DFT results

Sc4Pd3Pt (R-3m, rhombohedral)
functional: r2SCAN
shear modulus of elasticity: 41.3 GPa
Young's modulus (Y): 112 GPa
Poisson's ratio: 0.36
D_calc: 8.09 g cm⁻³
bulk modulus (K): 129 GPa
A^U: 0.11

CaMgIn5 (P4/mmm, tetragonal)
functional: r2SCAN
shear modulus of elasticity: 16.7 GPa
Young's modulus (Y): 43.9 GPa
Poisson's ratio: 0.32
D_calc: 5.77 g cm⁻³
bulk modulus (K): 40.0 GPa
A^U: 0.81

Ta5Mo4Fe (P4/mmm, tetragonal)
functional: r2SCAN
shear modulus of elasticity: 81.6 GPa
Young's modulus (Y): 219 GPa
Poisson's ratio: 0.34
D_calc: 13.7 g cm⁻³
bulk modulus (K): 232 GPa
A^U: 0.47

FeIr5 (Amm2)
functional: r2SCAN
shear modulus of elasticity: 147 GPa
Young's modulus (Y): 384 GPa
Poisson's ratio: 0.31
D_calc: 20.2 g cm⁻³
bulk modulus (K): 330 GPa
A^U: 0.30

HfTa3Cr8 (P3m1, trigonal)
functional: r2SCAN
shear modulus of elasticity: 80.7 GPa
Young's modulus (Y): 218 GPa
Poisson's ratio: 0.35
D_calc: 11.3 g cm⁻³
bulk modulus (K): 244 GPa
A^U: 0.26

Sc2Pt2Ga3Si (Cm)
functional: r2SCAN
shear modulus of elasticity: 69.5 GPa
Young's modulus (Y): 179 GPa
Poisson's ratio: 0.28
D_calc: 9.02 g cm⁻³
bulk modulus (K): 137 GPa
A^U: 0.50

SrHfGeO5 (C2/c, monoclinic)
functional: r2SCAN
shear modulus of elasticity: 49.3 GPa
Young's modulus (Y): 129 GPa
Poisson's ratio: 0.31
D_calc: 6.22 g cm⁻³
bulk modulus (K): 107 GPa
A^U: 3.6

C6H16F2N2O6SU (P-1, triclinic)
functional: r²SCAN+rVV10
shear modulus of elasticity: 11.0 GPa
Young's modulus (Y): 29.3 GPa
Poisson's ratio: 0.33
D_calc: 2.82 g cm⁻³
bulk modulus (K): 27.7 GPa
A^U: 1.8

TaVSi (Pnma)
functional: r2SCAN
shear modulus of elasticity: 131 GPa
Young's modulus (Y): 328 GPa
Poisson's ratio: 0.25
D_calc: 9.94 g cm⁻³
bulk modulus (K): 221 GPa
A^U: 0.63

MgInCrS4 (Imma)
functional: r2SCAN
shear modulus of elasticity: 32.3 GPa
Young's modulus (Y): 85.1 GPa
Poisson's ratio: 0.32
D_calc: 3.67 g cm⁻³
bulk modulus (K): 78.4 GPa
A^U: 0.83

Ba6PS4 (Cmcm, orthorhombic)
functional: r²SCAN+rVV10
shear modulus of elasticity: 19.8 GPa
Young's modulus (Y): 50.4 GPa
Poisson's ratio: 0.27
D_calc: 4.31 g cm⁻³
bulk modulus (K): 36.8 GPa
A^U: 0.43

La2RhPdGe4 (Amm2, orthorhombic)
functional: r2SCAN
shear modulus of elasticity: 40.9 GPa
Young's modulus (Y): 108 GPa
Poisson's ratio: 0.32
D_calc: 7.73 g cm⁻³
bulk modulus (K): 101 GPa
A^U: 0.23

CsCl-type LiPb
functional: r2SCAN
shear modulus of elasticity: 10.8 GPa
Young's modulus (Y): 29.4 GPa
Poisson's ratio: 0.36
D_calc: 8.01 g cm⁻³
bulk modulus (K): 35.5 GPa
A^U: 1.0

InAs2Se6 (C2/c)
functional: r²SCAN+rVV10
shear modulus of elasticity: 8.3 GPa
Young's modulus (Y): 21.2 GPa
Poisson's ratio: 0.27
D_calc: 4.45 g cm⁻³
bulk modulus (K): 10.9 GPa
A^U: 4.1

La17Al4Ge9N33 (F-43m)
functional: r2SCAN
shear modulus of elasticity: 57.7 GPa
Young's modulus (Y): 152 GPa
Poisson's ratio: 0.31
D_calc: 6.20 g cm⁻³
bulk modulus (K): 136 GPa
A^U: 0.00

C14H14Cl2N4Zn (P2_1, monoclinic)
functional: r²SCAN+rVV10
shear modulus of elasticity: 7.3 GPa
Young's modulus (Y): 18.6 GPa
Poisson's ratio: 0.28
D_calc: 1.72 g cm⁻³
bulk modulus (K): 13.4 GPa
A^U: 2.1

Zr8Cu3Zn (P4/mmm, tetragonal)
functional: r2SCAN
shear modulus of elasticity: 45.3 GPa
Young's modulus (Y): 120 GPa
Poisson's ratio: 0.32
D_calc: 6.97 g cm⁻³
bulk modulus (K): 111 GPa
A^U: 0.77

SrLa2Sn9 (P4/mmm, tetragonal)
functional: r2SCAN
shear modulus of elasticity: 27.7 GPa
Young's modulus (Y): 71.0 GPa
Poisson's ratio: 0.28
D_calc: 7.12 g cm⁻³
bulk modulus (K): 54.6 GPa
A^U: 0.36

Nb2Fe3Zn (P6_3/mmc, hexagonal)
functional: r2SCAN
shear modulus of elasticity: 75.4 GPa
Young's modulus (Y): 196 GPa
Poisson's ratio: 0.30
D_calc: 8.42 g cm⁻³
bulk modulus (K): 167 GPa
A^U: 1.0

Cs2CuP (Cmcm, orthorhombic)
functional: r²SCAN+rVV10
shear modulus of elasticity: 6.5 GPa
Young's modulus (Y): 17.9 GPa
Poisson's ratio: 0.37
D_calc: 4.70 g cm⁻³
bulk modulus (K): 22.5 GPa
A^U: 9.8

Y3CrO6 (R-3, rhombohedral)
functional: r²SCAN+U
shear modulus of elasticity: 67.0 GPa
Young's modulus (Y): 176 GPa
Poisson's ratio: 0.32
D_calc: 5.12 g cm⁻³
bulk modulus (K): 159 GPa
A^U: 0.42

CaLa4Au5 (P4/mmm, tetragonal)
functional: r2SCAN
shear modulus of elasticity: 21.5 GPa
Young's modulus (Y): 58.0 GPa
Poisson's ratio: 0.35
D_calc: 9.99 g cm⁻³
bulk modulus (K): 64.8 GPa
A^U: 0.01

Ag2SbSiTe4 (Fmm2, orthorhombic)
functional: r²SCAN+rVV10
shear modulus of elasticity: 13.1 GPa
Young's modulus (Y): 35.3 GPa
Poisson's ratio: 0.35
D_calc: 5.75 g cm⁻³
bulk modulus (K): 33.5 GPa
A^U: 1.4

BaSc2S4 (Cmcm, orthorhombic)
functional: r2SCAN
shear modulus of elasticity: 39.2 GPa
Young's modulus (Y): 99.4 GPa
Poisson's ratio: 0.27
D_calc: 3.69 g cm⁻³
bulk modulus (K): 71.2 GPa
A^U: 0.24